At the LAK on r²SCAN geometries level, a Ga atom (bonded to 4 O; 2.71 Å from the defect) at interstitial H (charge -1; as a hydroxyl; nearest metals Zn at 2.5 Å, Ga at 2.5 Å, Zn at 2.6 Å, Ga at 2.7 Å and Zn at 2.8 Å) in a-GaZnO (Ga:Zn = 1:2) (remark: such values missed their lab check; a learned potential made the glass; it may ionize in a larger cell; metals trap two of the electrons, and in HSE06 such forms are almost never as stable as charge +1) shows a quadrupole coupling C_Q of ⁷¹Ga of 9.4 MHz.
At the LAK on r²SCAN geometries level, a Ga atom (bonded to 5 O; 3.88 Å from the defect) (the higher in coupling of 2 such) at an O vacancy (charge 0; the missing O was bonded to 3 Ga; nearest metals Ga at 1.4 Å, Ga at 1.6 Å, Ga at 2.8 Å, Ga at 3.2 Å and Ga at 3.4 Å) in a-InGaO (In:Ga = 1:5) (remark: such values missed their lab check; a learned potential made the glass) shows a quadrupole coupling C_Q of ⁷¹Ga of 15.4 MHz.
At the r2SCAN meta-GGA level, a Ga atom (bonded to 4 O; 3.49 Å from the defect) at an O vacancy holding one H (charge -1; as H on metal; the missing O was bonded to 3 Ga; nearest metals Ga at 1.6 Å, Ga at 1.7 Å, Ga at 2.2 Å, Zn at 3.3 Å and Ga at 3.5 Å) in a-GaZnO (Ga:Zn = 2:1) (remark: such values missed their lab check; a learned potential made the glass; metals trap two of the electrons) shows a quadrupole coupling C_Q of ⁷¹Ga of 30.6 MHz and a field-gradient asymmetry η of 0.55.
At the LAK on r²SCAN geometries level, a Ga atom (bonded to 4 O; to 5 O without the defect; 2.22 Å from the defect) at interstitial H (charge -1; as H on metal; nearest metals In at 1.8 Å, Ga at 2.2 Å, Ga at 2.5 Å, Ga at 2.7 Å and In at 2.8 Å) in amorphous In-Ga-Zn-O (In:Ga:Zn = 1:4:1) (remark: such values missed their lab check; a learned potential made the glass; usually not the lowest form at this charge; includes a lasting rearrangement of the glass) shows a quadrupole coupling C_Q of ⁷¹Ga of 16.6 MHz.
According to r2SCAN meta-GGA, a Ga atom (bonded to 4 O; 2.90 Å from the defect) at an O vacancy (charge +2; the missing O was bonded to 1 Ga and 3 Zn; nearest metals Zn at 2.2 Å, Zn at 2.4 Å, Zn at 2.8 Å, Ga at 2.9 Å and Ga at 3.1 Å) in a-GaZnO (Ga:Zn = 1:5) (remark: such values missed their lab check; a learned potential made the glass; includes a lasting rearrangement of the glass) has a quadrupole coupling C_Q of ⁷¹Ga of -15.4 MHz and a field-gradient asymmetry η of 0.55.
At the HSE06 on r²SCAN geometries level, a Ga atom (bonded to 5 O; to 4 O without the defect; 3.67 Å from the defect) at interstitial H (charge -1; as H on metal; nearest metals Zn at 1.6 Å, Ga at 1.7 Å, Ga at 3.2 Å, Ga at 3.5 Å and Zn at 3.6 Å) in amorphous In-Ga-Zn oxide (In:Ga:Zn = 2:3:1) (remark: such values missed their lab check; a learned potential made the glass; usually not the lowest form at this charge) shows a quadrupole coupling C_Q of ⁷¹Ga of -10.7 MHz.
At the r2SCAN meta-GGA level, a Ga atom (bonded to 6 O at 1.88 to 2.20 Å) in a-InGaO (In:Ga = 1:2) (quenched sample no. 7, free of defects) (remark: such values missed their lab check; a learned potential made the glass) shows a quadrupole coupling C_Q of ⁷¹Ga of 14.8 MHz and a field-gradient asymmetry η of 0.62.
According to HSE06 on r²SCAN geometries, a Ga atom (bonded to 4 O; to 5 O without the defect; 2.06 Å from the defect) at an O vacancy with one H 2.9 Å away (charge -1; as H on metal; the missing O was bonded to 3 Ga; the metals nearest to the vacant site are Ga at 1.5 Å, Ga at 1.6 Å, Ga at 2.1 Å, Ga at 3.1 Å and Ga at 3.5 Å) in amorphous Ga-Zn oxide (Ga:Zn = 5:1) (remark: such values missed their lab check; a learned potential made the glass; metals trap two of the electrons) has a quadrupole coupling C_Q of ⁷¹Ga of -24.9 MHz.
According to r2SCAN meta-GGA, a Ga atom (bonded to 4 O at 1.82 to 1.88 Å) in amorphous In-Ga-Zn-O (In:Ga:Zn = 1:1:2) (quenched sample no. 7, free of defects) (remark: such values missed their lab check; a learned potential made the glass) has a quadrupole coupling C_Q of ⁷¹Ga of 18.0 MHz and a field-gradient asymmetry η of 0.33.
At the r2SCAN meta-GGA level, a Ga atom (neighbours O at 1.83, 1.94, 2.03 and 2.06 Å; H at 1.62 Å; nearest metal Ga at 3.06 Å; 1.62 Å from the defect) at an O vacancy holding two H (charge 0; as two H on metals; the missing O was bonded to 3 Ga; nearest metals Ga at 1.6 Å, Ga at 2.0 Å, Ga at 2.1 Å, Ga at 3.0 Å and Ga at 3.6 Å) in amorphous Ga2O3 (remark: such values missed their lab check; a learned potential made the glass) shows a quadrupole coupling C_Q of ⁷¹Ga of -35.1 MHz and a field-gradient asymmetry η of 0.31.
According to HSE06 on r²SCAN geometries, a Ga atom (bonded to 4 O; 3.83 Å from the defect) at an O vacancy holding one H (charge -1; as H on metal; the missing O was bonded to 1 Ga and 3 Zn; nearest metals Zn at 1.7 Å, Ga at 1.7 Å, Zn at 1.8 Å, Zn at 2.1 Å and Zn at 3.7 Å) in a-GaZnO (Ga:Zn = 1:1) (remark: such values missed their lab check; a learned potential made the glass; it may ionize in a larger cell; metals trap two of the electrons) has a quadrupole coupling C_Q of ⁷¹Ga of -18.8 MHz.
According to r2SCAN meta-GGA, a Ga atom (bonded to 4 O; 3.88 Å from the defect) at an O vacancy (charge +2; the missing O was bonded to 1 In, 1 Ga and 1 Zn; nearest metals In at 2.2 Å, Ga at 2.5 Å, Zn at 2.7 Å, Zn at 2.7 Å and In at 3.5 Å) in amorphous In-Ga-Zn-O (In:Ga:Zn = 3:2:1) (remark: such values missed their lab check; a learned potential made the glass) has a quadrupole coupling C_Q of ⁷¹Ga of -10.9 MHz and a field-gradient asymmetry η of 0.86.
At the LAK on r²SCAN geometries level, a Ga atom (bonded to 5 O; to 4 O without the defect; 2.42 Å from the defect) at interstitial H (charge -1; as a hydroxyl; nearest metals In at 2.4 Å, Ga at 2.4 Å, In at 2.6 Å, In at 2.6 Å and In at 3.1 Å) in amorphous In-Ga oxide (In:Ga = 2:1) (remark: such values missed their lab check; a learned potential made the glass; metals trap two of the electrons, and in HSE06 such forms are almost never as stable as charge +1; includes a lasting rearrangement of the glass) shows a quadrupole coupling C_Q of ⁷¹Ga of 18.5 MHz.
According to r2SCAN meta-GGA, a Ga atom (bonded to 4 O; 3.82 Å from the defect) at an O vacancy (charge 0; the missing O was bonded to 1 In and 2 Zn; nearest metals Zn at 1.2 Å, In at 1.8 Å, Zn at 2.5 Å, Zn at 3.3 Å and Zn at 3.3 Å) in amorphous In-Ga-Zn oxide (In:Ga:Zn = 2:1:3) (remark: such values missed their lab check; a learned potential made the glass) has a quadrupole coupling C_Q of ⁷¹Ga of -12.6 MHz and a field-gradient asymmetry η of 0.56.
According to HSE06 on r²SCAN geometries, a Ga atom (bonded to 4 O at 1.80 to 1.92 Å) in InGaZnO4 (amorphous, quench rate = 3 K/ps) (quenched sample no. 6, free of defects) (remark: such values missed their lab check; a learned potential made the glass) has a quadrupole coupling C_Q of ⁷¹Ga of -24.1 MHz.
At the LAK on r²SCAN geometries level, a Ga atom (bonded to 5 O; 2.53 Å from the defect) at interstitial H (charge +1; as a hydroxyl; nearest metals Ga at 2.4 Å, Ga at 2.5 Å, Zn at 2.9 Å, In at 3.1 Å and Ga at 3.2 Å) in amorphous In-Ga-Zn-O (In:Ga:Zn = 1:2:1) (remark: such values missed their lab check; a learned potential made the glass) shows a quadrupole coupling C_Q of ⁷¹Ga of -24.5 MHz.
According to r2SCAN meta-GGA, a Ga atom (bonded to 4 O; 3.52 Å from the defect) at an O vacancy holding two H (charge +2; as one H on metal and a hydroxyl; the missing O was bonded to 2 In and 2 Ga; nearest metals Ga at 1.8 Å, In at 2.4 Å, Ga at 2.4 Å, In at 2.4 Å and Ga at 3.4 Å) in amorphous In-Ga oxide (In:Ga = 3:1) (remark: such values missed their lab check; a learned potential made the glass) has a quadrupole coupling C_Q of ⁷¹Ga of 21.7 MHz and a field-gradient asymmetry η of 0.52.
According to HSE06 on r²SCAN geometries, a Ga atom (bonded to 4 O; 3.70 Å from the defect) at interstitial H (charge -1; as a hydroxyl; nearest metals Ga at 2.4 Å, In at 2.5 Å, In at 2.6 Å, Ga at 3.1 Å and In at 3.2 Å) in amorphous In-Ga oxide (In:Ga = 1:1) (remark: such values missed their lab check; a learned potential made the glass; metals trap two of the electrons, and in HSE06 such forms are almost never as stable as charge +1; includes a lasting rearrangement of the glass) has a quadrupole coupling C_Q of ⁷¹Ga of 17.1 MHz.
At the r2SCAN meta-GGA level, a Ga atom (bonded to 4 O; 3.55 Å from the defect) at interstitial H (charge +1; as a hydroxyl; nearest metals In at 2.4 Å, Zn at 2.5 Å, In at 2.6 Å, In at 2.7 Å and In at 3.0 Å) in amorphous In-Ga-Zn-O (In:Ga:Zn = 5:1:6) (remark: such values missed their lab check; a learned potential made the glass; the sign means little, as η is near 1) shows a quadrupole coupling C_Q of ⁷¹Ga of 15.3 MHz and a field-gradient asymmetry η of 0.93.